PBE gives TiMoCN in P3m1 (-0.5% uniaxial strain along [1-100]) an average strain perpendicular to the loading direction of 0.099 %.

PBE predicts that Cs2MnNiI6 in #164 (under uniaxial strain of -1.2% in the [1-100] direction) has an average strain perpendicular to the loading direction of 0.275 %.

LDA gives β-dimolybdenum nitride (under uniaxial strain of -1% in the [001] direction) an average strain perpendicular to the loading direction of 0.284 %.

PBEsol gives glaserite-type K3NaCr2O8 (under uniaxial strain of +2% in the [0001] direction) an average strain perpendicular to the loading direction of -0.376 %.

PBE predicts that CdZnTe2 in #115 (under uniaxial strain of -0.8% in the [001] direction) has an average strain perpendicular to the loading direction of 0.301 %.

PBEsol predicts that AuCuSn2 in P-3m1 (-1.5% uniaxial strain along [1-100]) has an average strain perpendicular to the loading direction of 0.617 %.

PBE predicts that In2GaAsSb2 in #156 (under uniaxial strain of +2% in the [1-100] direction) has an average strain perpendicular to the loading direction of -0.522 %.

r2SCAN predicts that Y3Pd4 in R-3 (+3% uniaxial strain along [0001]) has an average strain perpendicular to the loading direction of -1.039 %.

PBE+D3(BJ) predicts that Sc2CuS3Se in #187 (under uniaxial strain of -0.75% in the [11-20] direction) has an average strain perpendicular to the loading direction of 0.256 %.

PBE+D3(BJ) gives Mo2Se3Te in #156 (under uniaxial strain of -1.5% in the [11-20] direction) an average strain perpendicular to the loading direction of 0.275 %.

PBE gives ScInN2 in #123 (under uniaxial strain of +2.4% in the [110] direction) an average strain perpendicular to the loading direction of -0.650 %.

PBE gives In4NPAs2 in #160 (under uniaxial strain of -1.5% in the [0001] direction) an average strain perpendicular to the loading direction of 0.410 %.

PBEsol predicts that AlB2-type scandium diboride (under uniaxial strain of -1.5% in the [1-100] direction) has an average strain perpendicular to the loading direction of 0.194 %.

LDA gives AlInO3 in #161 (under uniaxial strain of -3% in the [11-20] direction) an average strain perpendicular to the loading direction of 0.989 %.

PBE gives Ga5As2Sb3 in #160 (under uniaxial strain of -1.5% in the [0001] direction) an average strain perpendicular to the loading direction of 0.307 %.

r2SCAN predicts that TeSe3 in P4/mmm (+0.8% uniaxial strain along [001]) has an average strain perpendicular to the loading direction of -0.238 %.